Simulation summary

When Cl bound to the Si vacancy in MoSi₂ (space group I4/mmm) (Cl next to 5 Mo and 9 Si) is calculated with r2SCAN, the smallest ħω of the three localized Cl modes in a rigid host lattice is 28 meV, the energy quantum of the second-highest of the three localised chlorine vibrations with the host held fixed is 28 meV and the vibrational quantum hν of Cl in a rigid host (stiffest of three modes) is 31 meV.
We ran r2SCAN on a chlorine interstitial defect in TaSi₂ (space group P6₂22) (another low site, Cl next to 5 Si and 2 Ta, host Si displaced off the lattice sites, 0.87 Å from the nearest ideal Si site) and found that its smallest ħω of the three localized Cl modes in a rigid host lattice is 31 meV, its energy quantum of the second-highest of the three localised chlorine vibrations with the host held fixed is 47 meV and its vibrational quantum hν of Cl in a rigid host (stiffest of three modes) is 52 meV.
We ran r2SCAN on Cl bound to the W vacancy in WC (space group P6̄m2) (Cl next to 5 W and 5 C, host C displaced off the lattice sites) and found that its smallest ħω of the three localized Cl modes in a rigid host lattice is 32 meV, its energy quantum of the second-highest of the three localised chlorine vibrations with the host held fixed is 47 meV and its vibrational quantum hν of Cl in a rigid host (stiffest of three modes) is 60 meV.